RbNaMgSe₂ [I4̄m2, tetragonal] by r2SCAN -> computed lowest direct bandgap 2.793 eV